Calculated properties

La3As2 (space group P-3m1) by r2SCAN+rVV10 => closest La–As contact distance 2.98 Å